Calculated properties

6-atom silver cluster on the (0001) surface of ruthenium (lowest flat-lying form) was studied in r2SCAN+rVV10 (remark: the program warned about an electronic state), where its minimum Ag-Ag interatomic distance in the cluster equals 2.82 angstrom, its distance to the nearest surface Ru atom equals 2.72 angstrom, its sum of the Bader charges of the cluster atoms equals -0.09 e, its Σm_Hirshfeld over the cluster atoms (spin only) equals 0.0 Bohr magnetons and its metal–support adhesion energy of the whole cluster, with the free cluster held in its adsorbed shape (positive if bound) equals 10.18 eV. Within DFT-PBEsol, a 4-atom Ag cluster on bare Ti-terminated TiN(111) (lowest flat-lying form) (remark: the slab's magnetism may be an artefact) is found to have a minimum Ag-Ag interatomic distance in the cluster of 2.91 angstrom, a distance to the nearest surface Ti atom of 2.70 angstrom, a sum of the Bader charges of the cluster atoms of -2.24 e, a Σm_Hirshfeld over the cluster atoms (spin only) of 0.0 Bohr magnetons and a metal–support adhesion energy of the whole cluster, with the free cluster held in its adsorbed shape (positive if bound) of 8.82 eV. a 6-atom Ag nanocluster on the CH3-capped Si(111) surface, one CH3 per top Si atom (lowest flat-lying form) was studied in r2SCAN+rVV10, where its minimum Ag-Ag interatomic distance in the cluster equals 2.65 angstrom, its distance to the nearest surface H atom equals 2.77 angstrom, its sum of the Bader charges of the cluster atoms equals 0.06 e, its Σm_Hirshfeld over the cluster atoms (spin only) equals 0.0 Bohr magnetons and its metal–support adhesion energy of the whole cluster, with the free cluster held in its adsorbed shape (positive if bound) equals 0.93 eV. a 6-atom Ag cluster on Mo(110) (lowest heaped or upright form) was studied in r2SCAN+rVV10, where its minimum Ag-Ag interatomic distance in the cluster equals 2.66 angstrom, its distance to the nearest surface Mo atom equals 2.72 angstrom, its sum of the Bader charges of the cluster atoms equals -1.08 e, its Σm_Hirshfeld over the cluster atoms (spin only) equals 0.0 Bohr magnetons and its metal–support adhesion energy of the whole cluster, with the free cluster held in its adsorbed shape (positive if bound) equals 10.31 eV. a 5-atom silver nucleus on clean θ-TaN(0001) (Ta-terminated) (lowest heaped or upright form) was studied in DFT-PBEsol, where its minimum Ag-Ag interatomic distance in the cluster equals 2.71 angstrom, its distance to the nearest surface Ta atom equals 2.78 angstrom, its sum of the Bader charges of the cluster atoms equals -1.48 e, its Σm_Hirshfeld over the cluster atoms (spin only) equals 0.0 Bohr magnetons and its metal–support adhesion energy of the whole cluster, with the free cluster held in its adsorbed shape (positive if bound) equals 9.91 eV. Within r2SCAN+rVV10, a 5-atom Ag cluster on Cu(100) (lowest flat-lying form) is found to have a minimum Ag-Ag interatomic distance in the cluster of 2.72 angstrom, a distance to the nearest surface Cu atom of 2.54 angstrom, a sum of the Bader charges of the cluster atoms of -0.31 e, a Σm_Hirshfeld over the cluster atoms (spin only) of 0.0 Bohr magnetons and a metal–support adhesion energy of the whole cluster, with the free cluster held in its adsorbed shape (positive if bound) of 9.19 eV. a supported cluster of 4 silver atoms on bare β-Mo2N(001) (lowest flat-lying form) was studied in DFT-PBEsol, where its minimum Ag-Ag interatomic distance in the cluster equals 2.80 angstrom, its distance to the nearest surface N atom equals 2.37 angstrom, its sum of the Bader charges of the cluster atoms equals -0.90 e, its Σm_Hirshfeld over the cluster atoms (spin only) equals 0.0 Bohr magnetons and its metal–support adhesion energy of the whole cluster, with the free cluster held in its adsorbed shape (positive if bound) equals 7.96 eV. silver cluster (n = 6) on a bare monoclinic-phase HfO2(-111) substrate (lowest flat-lying form) was studied in r2SCAN+rVV10 (remark: the flat form isn't level), where its minimum Ag-Ag interatomic distance in the cluster equals 2.56 angstrom, its distance to the nearest surface O atom equals 2.18 angstrom, its sum of the Bader charges of the cluster atoms equals 0.11 e, its Σm_Hirshfeld over the cluster atoms (spin only) equals 0.0 Bohr magnetons and its metal–support adhesion energy of the whole cluster, with the free cluster held in its adsorbed shape (positive if bound) equals 3.49 eV. Ag_2 on clean TaC(100) (lowest flat-lying form) was studied in r2SCAN+rVV10, where its minimum Ag-Ag interatomic distance in the cluster equals 2.71 angstrom, its distance to the nearest surface C atom equals 2.46 angstrom, its sum of the Bader charges of the cluster atoms equals -0.12 e, its Σm_Hirshfeld over the cluster atoms (spin only) equals 0.0 Bohr magnetons and its metal–support adhesion energy of the whole cluster, with the free cluster held in its adsorbed shape (positive if bound) equals 2.49 eV.